Computed values

Sr2SbSnBi (P21/m) by DFT-PBEsol => polycrystalline shear modulus in the Voigt-Reuss-Hill approximation 9.56 GPa, aggregate Young's modulus Y (VRH) 25.84 GPa, Poisson's ratio (Voigt–Reuss–Hill average) 0.351, polycrystalline P-wave velocity 2.687 km/s, polycrystalline shear wave velocity 1.287 km/s, elastic Debye temperature θ_D 130.5 K
Cs3KGaI5 (P1) by DFT-r2SCAN => polycrystalline shear modulus in the Voigt-Reuss-Hill approximation 4.07 GPa, aggregate Young's modulus Y (VRH) 10.51 GPa, ω_max(Γ) of the simulation cell 107.5 cm⁻¹, energy of mixing ΔE_mix (reference states: K4GaI5 and Cs4GaI5, both in space group I4) 7.155 meV/atom, Poisson's ratio (Voigt–Reuss–Hill average) 0.293, polycrystalline P-wave velocity 1.960 km/s
ZrTiTa10 (C2/m) by SevenNet-l3i5 (machine-learned potential) => polycrystalline shear modulus in the Voigt-Reuss-Hill approximation 17.32 GPa, aggregate Young's modulus Y (VRH) 50.28 GPa, ω_max(Γ) of the simulation cell 199.6 cm⁻¹, energy of mixing ΔE_mix (reference states: TiTa5 and ZrTa5, both in space group Cmmm) 1.913 meV/atom, Poisson's ratio (Voigt–Reuss–Hill average) 0.452, polycrystalline P-wave velocity 3.671 km/s
Sc3In3HfSe8 (R-3m) by DFT-PBEsol => polycrystalline shear modulus in the Voigt-Reuss-Hill approximation 27.61 GPa, aggregate Young's modulus Y (VRH) 67.31 GPa, single-crystal elastic constant C11 84.27 GPa, single-crystal elastic constant C12 20.56 GPa, single-crystal elastic constant C13 20.27 GPa, single-crystal elastic constant C33 69.67 GPa
CsKOsO4 (I-4) by MACE-MPA-0 (machine-learned potential) => polycrystalline shear modulus in the Voigt-Reuss-Hill approximation 3.33 GPa, aggregate Young's modulus Y (VRH) 9.41 GPa, single-crystal elastic constant C11 33.73 GPa, single-crystal elastic constant C12 15.09 GPa, single-crystal elastic constant C13 12.42 GPa, single-crystal elastic constant C33 22.30 GPa
Co3Pt6NiPd2 (P-1) by MACE-MPA-0 (machine-learned potential) => polycrystalline shear modulus in the Voigt-Reuss-Hill approximation 86.57 GPa, aggregate Young's modulus Y (VRH) 229.9 GPa, ω_max(Γ) of the simulation cell 221.9 cm⁻¹, Poisson's ratio (Voigt–Reuss–Hill average) 0.328, polycrystalline P-wave velocity 4.654 km/s, polycrystalline shear wave velocity 2.355 km/s
LiAgGa2Se4 (I-42m) by DFT-PBEsol => polycrystalline shear modulus in the Voigt-Reuss-Hill approximation 18.24 GPa, aggregate Young's modulus Y (VRH) 48.68 GPa, single-crystal elastic constant C11 64.24 GPa, single-crystal elastic constant C12 46.08 GPa, single-crystal elastic constant C13 38.29 GPa
NaBeSb (P-6m2) by PET-OMAD-S (machine-learned potential) => polycrystalline shear modulus in the Voigt-Reuss-Hill approximation 22.41 GPa, aggregate Young's modulus Y (VRH) 55.24 GPa, single-crystal elastic constant C11 122.9 GPa, single-crystal elastic constant C12 29.24 GPa, single-crystal elastic constant C13 4.46 GPa, single-crystal elastic constant C33 40.85 GPa
LiAgAlGaS4 (I-4) by DFT-PBEsol => polycrystalline shear modulus in the Voigt-Reuss-Hill approximation 22.36 GPa, aggregate Young's modulus Y (VRH) 59.70 GPa, ω_max(Γ) of the simulation cell 445.4 cm⁻¹, energy of mixing ΔE_mix (reference states: LiAgAl2S4 and LiAgGa2S4, both in space group I-42m) 1.025 meV/atom, Poisson's ratio (Voigt–Reuss–Hill average) 0.335, polycrystalline P-wave velocity 5.058 km/s
RbLi2InCl6 (R-3) by PET-MAD-S 1.6 (machine-learned potential) => polycrystalline shear modulus in the Voigt-Reuss-Hill approximation 7.40 GPa, aggregate Young's modulus Y (VRH) 19.45 GPa, single-crystal elastic constant C11 38.04 GPa, single-crystal elastic constant C12 12.29 GPa, single-crystal elastic constant C13 8.89 GPa, single-crystal elastic constant C33 25.08 GPa
YScV2O8 (I-4) by DFT-PBEsol => polycrystalline shear modulus in the Voigt-Reuss-Hill approximation 55.38 GPa, aggregate Young's modulus Y (VRH) 149.1 GPa, ω_max(Γ) of the simulation cell 823.5 cm⁻¹, energy of mixing ΔE_mix (reference states: ScVO4 and YVO4, both in space group I41/a) 11.07 meV/atom, Poisson's ratio (Voigt–Reuss–Hill average) 0.346, polycrystalline P-wave velocity 7.163 km/s
RbLaSTe (R3m) by PET-MAD-S 1.6 (machine-learned potential) => polycrystalline shear modulus in the Voigt-Reuss-Hill approximation 19.52 GPa, aggregate Young's modulus Y (VRH) 48.65 GPa, single-crystal elastic constant C11 63.67 GPa, single-crystal elastic constant C12 18.79 GPa, single-crystal elastic constant C13 19.01 GPa, single-crystal elastic constant C33 48.66 GPa